DFT results

According to DFT-PBEsol, the (100) face of NbFeNi2 intermetallic [I4/mmm] (5.4 Å film) has an E_vac − E_F of 4.5 eV.

According to MS1, the (101) face of Nb8Au intermetallic [I4/mmm] (12.7 Å film) has an E_vac − E_F of 3.6 eV.

According to DFT-HSE06, the (001) face of HfTa5W6 intermetallic [Immm] (13.7 Å film) has an E_vac − E_F of 5.0 eV.

According to DFT-PBEsol, a (100)-oriented film of yttrium gallium silicide (Y2GaSi2) (about 8 Å thick (on the ordered crystal's own axes)) has an E_vac − E_F of 3.6 eV.

According to HISS, the (001) face of LaRhIn2 intermetallic [Cmcm] (4.0 Å film) has an E_vac − E_F of 3.5 eV.

At the DFT-r2SCAN level, the (101) face of Mn2FeAl3 intermetallic [P4/mmm] (5.4 Å film) (remark: doubtful) shows an E_vac − E_F of 4.0 eV.

At the HSEsol+SOC level, a (11-20) film of Sc2SiS (about 7 Å thick ({110} on the underlying cubic axes), with Ga for the outermost Sc) shows an E_vac − E_F of 4.5 eV.

At the DFT-PBEsol level, the (010) surface of Ca2Ni [Pnma] (5.9 Å film) shows an E_vac − E_F of 2.8 eV.

At the r2SCAN+SOC level, the (100) surface of PdTe5 [P2/m] (15.3 Å film) shows an E_vac − E_F of 4.8 eV.

At the r2SCAN+SOC level, the (10-10) face of Ti2TaRu6Al3 intermetallic [P-3m1] (3.7 Å film) shows an E_vac − E_F of 4.3 eV.

At the DFT (LDA) level, the (10-10) face of nickel tungsten phosphide (NiWP2) [P6_3/mmc] (14.4 Å film) shows an E_vac − E_F of 5.1 eV.

According to DFT-HSE06, the (110) face of W2PtPd3 intermetallic [Pmm2] (9.0 Å film) has an E_vac − E_F of 5.1 eV.

At the WC level, the (110) face of Ta5W intermetallic [P4/mmm] (9.2 Å film) shows an E_vac − E_F of 4.4 eV.

According to MS1, the (100) face of SrAu2Sn2 intermetallic [P2_1/m] (9.5 Å film) has an E_vac − E_F of 3.9 eV.

At the DFT-HSE06 level, the (100) face of LaAuZn2In intermetallic [I-4m2] (8.7 Å film) shows an E_vac − E_F of 3.7 eV.

At the TASK level, the (010) face of calcium ruthenium silicide (Ca2RuSi2) [C2/m] (8.5 Å film) shows an E_vac − E_F of 2.7 eV.

According to r2SCAN+rVV10+SOC, the (001) face of V2Mo5 intermetallic [C2/m] (6.8 Å film) has an E_vac − E_F of 3.8 eV.

According to MS0, the (10-10) face of IrPt2 intermetallic [P-3m1] (16.7 Å film) has an E_vac − E_F of 5.6 eV.

According to DFT-HSE06, the (001) face of NbPt2Pd6 intermetallic [C2/m] (11.8 Å film) has an E_vac − E_F of 4.9 eV.

According to HSE12s+SOC, the (010) surface of Y3Ag2Si4 [C2/m] (8.4 Å film) has an E_vac − E_F of 3.6 eV.

At the HSEsol level, a (100)-oriented film of barium indium phosphide (BaInP) (about 8 Å thick (on the ordered crystal's own axes), with Ca for the outermost Ba) shows an E_vac − E_F of 4.0 eV.

At the r2SCAN+SOC level, the (001) face of zinc zirconium germanide (Zn2ZrGe2) [Cmcm] (7.6 Å film) shows an E_vac − E_F of 4.6 eV.

At the DFT-HSE06 level, a (100) film of CoZnSn (about 10 Å thick (on the ordered crystal's own axes), with Cu for the outermost Co) (remark: doubtful: a missing or small moment may come from starting with too little spin, or none) shows an E_vac − E_F of 4.5 eV.

At the DFT-r2SCAN level, the (010) face of TiNb2Mo3 intermetallic [Amm2] (9.1 Å film) shows an E_vac − E_F of 4.6 eV.